Simulation summary

Within PET-OMat-S (machine-learned potential), CoNi3 (I4/mmm) is found to have a mean atomic volume of 10.8 Å³ per atom.